DFT results

* TaAs in I4₁md, no. 109, uniaxial ε_[001] = +1.5%, ε⊥ = 0: r²SCAN+SOC computed energy band gap 0.00 eV
* ordered Cs₀.₅RbK₀.₅S in P4̄m2, no. 115, under uniaxial strain of +3.6% in the [100] direction: mTASK computed energy band gap 5.76 eV
* Ru₃CuNi₂Pt₂ in Fmmm, no. 69, biaxially strained by +2% in the (001) plane, cell otherwise fixed: HSE computed energy band gap 0.00 eV
* OsRuP4 in P2/m, on the lattice of OsRuAs4: HSE computed energy band gap 1.17 eV
* ordered K₂Se₀.₅Te₀.₅ in P4/mmm, no. 123: HSE computed energy band gap 2.81 eV
* ordered Ba₀.₇₅Sr₀.₂₅ in I4/mmm, no. 139: HSE03 computed energy band gap 0.00 eV
* Ba₄TeO₃ in Pm3̄m, no. 221: revPBE0 computed energy band gap 3.49 eV
* SrMg7O8 in P3m1: optB88-vdW computed energy band gap 2.81 eV
* InPt₂Zn in Pmm2, no. 25, biaxially strained by +1% in the (010) plane: HSE computed energy band gap 0.00 eV
* PdTi₂B₂ in Cmmm, no. 65: HSE computed energy band gap 0.00 eV
* Zn₂PdPt₃Y₂ in P3m1, no. 156: r²SCAN computed energy band gap 0.00 eV
* RuNiBaGe₂ in F222, no. 22: HSEsol computed energy band gap 0.00 eV